Simulation summary

Formula, Symmetry, Functional, Result
monoclinic La4PtS7, "C2/m, no. 12", r²SCAN, elastic constant (C46) -9.9 GPa
Ti2WGa, P4/mmm, r²SCAN, elastic constant (C11) 257 GPa; elastic constant (C12) 129 GPa; elastic constant (C13) 109 GPa; elastic constant (C33) 233 GPa; elastic constant (C44) 85.4 GPa; elastic constant (C66) 91.1 GPa
orthorhombic HfMn5Al7, "Imm2, no. 44", r²SCAN, elastic constant (C44) 62.7 GPa; elastic constant (C55) 65.1 GPa; elastic constant (C66) 88.5 GPa
tetragonal TaNb2Al2, "P4/mbm, no. 127", r²SCAN, elastic constant (C11) 320 GPa; elastic constant (C12) 101 GPa; elastic constant (C13) 112 GPa; elastic constant (C33) 273 GPa; elastic constant (C44) 132 GPa; elastic constant (C66) 114 GPa